First-principles data

| Formula | Case | Functional | Remark | E_B(Hf 4f7/2) (adsorbate-free surface E_vac = 0, calibrated to one experimental line) [eV] |
|---|---|---|---|---|
| aminated (001) surface of monoclinic HfO2 with 3.8 bridging NH2 and 3.8 bridging OH groups per nm² | surface Hf atom (bonded to 6 O, and to O of the adsorbate; 1.6 Å below the adsorbate-free surface's top heavy atom) beside reacted acetic acid (split into C2H3O2 (on Hf) and H (on N)), surface concentration Γ = 0.95 nm⁻² | r2SCAN ΔSCF on r2SCAN+rVV10 geometries | its lab check passed, but had no case like this; the surface is metastable, as it has a lower form; its calibration, in a metal, may not carry over; other products may be lower; less sure for a transition metal in a compound | 20.95 |